First-principles data

With r²SCAN+rVV10, we obtain for Cd5OS4 (space group I-4m2) a formation energy from the elements of -0.84 eV per atom. Calculations on CuBe$_{18}$BSe$_{20}$ (space group P2, #3) with HSE yield a formation energy from the elements of -0.85 eV per atom. Calculations on Li$_{2}$Zn$_{4}$W$_{4}$SiO$_{16}$F$_{6}$ (space group C2/m, #12) with r²SCANh yield a formation energy from the elements of -2.46 eV per atom. With r²SCAN, we obtain for Li$_{2}$ThAs$_{2}$ (space group P$\bar{3}$m1, #164) a formation energy from the elements of -1.21 eV per atom. Calculations on SrRhAl$_{4}$Si$_{2}$ (space group P4/mmm, #123) with r²SCAN yield a formation energy from the elements of -0.58 eV per atom. With HSE06+D3, we obtain for TiBr$_{2}$ (space group P6$_{3}$/mmc, #194) a formation energy from the elements of -1.33 eV per atom. When TiBr2 (P-3m1) is measured, the formation enthalpy is -402 kJ/mol (298 K). Calculations on MgS$_{2}$ (space group Pa$\bar{3}$, #205) with r²SCAN yield a formation energy from the elements of -1.12 eV per atom. With HSE, we obtain for Pt$_{2}$TiO$_{6}$ (space group P2/m, #10) a formation energy from the elements of -1.33 eV per atom. Calculations on ZrO(SeO$_{3}$) (space group P2$_{1}$2$_{1}$2$_{1}$, #19) with r²SCAN+D4 yield a formation energy from the elements of -2.26 eV per atom. With r²SCAN, we obtain for Rb$_{2}$CdZn$_{4}$As$_{4}$ (space group Cmcm, #63) a formation energy from the elements of -0.44 eV per atom. Calculations on RaBaSi (space group Pnma, #62) with r²SCAN yield a formation energy from the elements of -0.38 eV per atom. With r²SCAN, we obtain for B$_{2}$P$_{2}$O$_{7}$F$_{2}$ (space group P$\bar{1}$, #2) a formation energy from the elements of -2.54 eV per atom. Calculations on SrCuP3 (space group P212121) with r²SCAN yield a formation energy from the elements of -0.63 eV per atom. With r²SCAN+rVV10, we obtain for Ta$_{3}$Te$_{2}$ (space group I4/mmm, #139) a formation energy from the elements of -0.29 eV per atom. With r²SCAN+rVV10, we obtain for Ti$_{2}$TaSb (space group Ama2, #40) a formation energy from the elements of -0.35 eV per atom. Calculations on Ag$_{3}$In$_{8}$Ga (space group Pm$\bar{3}$m, #221) with r²SCAN yield a formation energy from the elements of -0.05 eV per atom.